Calculated properties

HSE06 gives the (1 0 1) facet of silver mercury bromide Ag2HgBr4 (I-42m) (5.4 Å thick film) a VBM depth below vacuum of 7.21 eV.
r2SCAN+D3(BJ)-ATM predicts that the (1 0 0) facet of Rb2TiCl4Br2 (I4/mmm) (7.1 Å thick film) has a VBM depth below vacuum of 7.07 eV.
r2SCAN+rVV10 gives the (1 0 0) facet of Rb2PdSSe (Imm2) (7.4 Å thick film) a VBM depth below vacuum of 2.85 eV.
LDA predicts that a sheet of BiAs3S6 (P21/m) (1 layer) has a VBM depth below vacuum of 5.26 eV.